InAuS2 [R-3m] by r2SCAN meta-GGA => electronic permittivity 6.89, ionic permittivity 3.88, refractive index 2.63, birefringence 0.410, reflectance below the gap 0.201, electronic polarisability 15.1 Å³ per formula unit
AlSiP [P3m1] by HSE06 hybrid DFT => electronic permittivity 8.66, refractive index 2.94, birefringence 0.009, reflectance below the gap 0.243, electronic polarisability 10.6 Å³ per formula unit
VNbSr2O6 [C2/m] by HSE06 hybrid DFT => electronic permittivity 4.97, refractive index 2.23, birefringence 0.026, reflectance below the gap 0.145, electronic polarisability 16.9 Å³ per formula unit
GaAg2BSe4 [I-4] by HSE06 hybrid DFT => electronic permittivity 7.25, refractive index 2.69, birefringence 0.061, reflectance below the gap 0.210, electronic polarisability 28.3 Å³ per formula unit
orthorhombic PbBr2 by HSE06 hybrid DFT => electronic permittivity 5.41, refractive index 2.33, birefringence 0.101, reflectance below the gap 0.159, electronic polarisability 12.9 Å³ per formula unit; vs expt.: refractive index 2.53 (white light)
SrPtP2O8 [C2/c] by HSE06 hybrid DFT => electronic permittivity 3.33, refractive index 1.82, birefringence 0.109, reflectance below the gap 0.085, electronic polarisability 16.0 Å³ per formula unit
TiSi2O6 [C2/c] by HSE06 hybrid DFT => electronic permittivity 3.20, refractive index 1.79, birefringence 0.070, reflectance below the gap 0.080, electronic polarisability 10.6 Å³ per formula unit
CdHgTeSe [R3m] by HSE06 hybrid DFT => electronic permittivity 8.96, refractive index 2.99, birefringence 0.155, reflectance below the gap 0.249, electronic polarisability 21.9 Å³ per formula unit
TiBa3S5 [I4/mcm] by r2SCAN and r2SCAN+rVV10 => electronic permittivity 5.51, ionic permittivity 11.0, refractive index 2.35, birefringence 0.065, reflectance below the gap 0.162, electronic polarisability 35.3 Å³ per formula unit
TiHfO4 [P2/c] by r2SCAN meta-GGA => electronic permittivity 5.46, ionic permittivity 22.8, refractive index 2.34, birefringence 0.153, reflectance below the gap 0.161, electronic polarisability 8.97 Å³ per formula unit; vs expt.: TiHfO4 (orthorhombic, Pbcn): refractive index 2.2 (film, at 550 nm, annealed, XPS Hf:Ti 0.38:0.62)
Cu2ZnSiTeS3 [Cm] by r2SCAN meta-GGA => electronic permittivity 7.71, ionic permittivity 2.47, refractive index 2.78, birefringence 0.132, reflectance below the gap 0.221, electronic polarisability 26.2 Å³ per formula unit
CHKN4O [P2_1/c] by r2SCAN and r2SCAN+rVV10 => electronic permittivity 2.48, ionic permittivity 1.87, refractive index 1.58, birefringence 0.240, reflectance below the gap 0.050, electronic polarisability 7.74 Å³ per formula unit
potassium jarosite (KFe3S2O14H6) by HSE06 hybrid DFT => electronic permittivity 3.09, refractive index 1.76, birefringence 0.091, reflectance below the gap 0.075, electronic polarisability 26.1 Å³ per formula unit; vs expt.: refractive index 1.82 (jarosite, at 589 nm, single value), size of the birefringence 0.1 (jarosite, at 589 nm)
MoWSe2S2 [P-3m1] by HSE06 hybrid DFT => electronic permittivity 11.4, refractive index 3.38, birefringence 1.382, reflectance below the gap 0.295, electronic polarisability 21.5 Å³ per formula unit
InYTeO6 [P312] by r2SCAN meta-GGA => electronic permittivity 3.69, ionic permittivity 8.21, refractive index 1.92, birefringence 0.099, reflectance below the gap 0.100, electronic polarisability 13.4 Å³ per formula unit
Cr2InMnO6 [P1] by r2SCAN+U and HSE06 => electronic permittivity 5.07, ionic permittivity 7.10, refractive index 2.25, birefringence 0.142, reflectance below the gap 0.148, electronic polarisability 14.5 Å³ per formula unit
elpasolite BiAgCs2Cl6 by HSE06 hybrid DFT => electronic permittivity 3.67, refractive index 1.92, birefringence 0.000, reflectance below the gap 0.099, electronic polarisability 34.6 Å³ per formula unit
AgInTeS [Cc] by r2SCAN and r2SCAN+rVV10 => electronic permittivity 8.27, ionic permittivity 3.06, refractive index 2.88, birefringence 0.056, reflectance below the gap 0.234, electronic polarisability 19.2 Å³ per formula unit
Ba2O2F2 [C2/m] by r2SCAN meta-GGA => electronic permittivity 2.70, ionic permittivity 5.85, refractive index 1.64, birefringence 0.062, reflectance below the gap 0.059, electronic polarisability 9.75 Å³ per formula unit
8H-MnBaO3 by r2SCAN+U and HSE06 => electronic permittivity 5.04, ionic permittivity 18.0, refractive index 2.25, birefringence 0.377, reflectance below the gap 0.147, electronic polarisability 9.01 Å³ per formula unit
Cu2RbBr3 [Cmcm] by HSE06 hybrid DFT => electronic permittivity 3.39, refractive index 1.84, birefringence 0.046, reflectance below the gap 0.088, electronic polarisability 17.2 Å³ per formula unit
Ga2CaO4 [Ama2] by r2SCAN meta-GGA (remark: has imaginary modes) => electronic permittivity 3.20, refractive index 1.79, birefringence 0.042, reflectance below the gap 0.080, electronic polarisability 9.66 Å³ per formula unit, highest polar longitudinal frequency 775 cm-1; vs expt.: Ga2CaO4 (phase not stated): refractive index 1.751 (at 589 nm, least principal value)
AlGaTe3 [Cc] by HSE06 hybrid DFT => electronic permittivity 8.18, refractive index 2.86, birefringence 0.099, reflectance below the gap 0.232, electronic polarisability 26.5 Å³ per formula unit
LiVP2O7 [P21] by r2SCAN+U and HSE06 => electronic permittivity 2.78, ionic permittivity 3.83, refractive index 1.67, birefringence 0.062, reflectance below the gap 0.062, electronic polarisability 11.5 Å³ per formula unit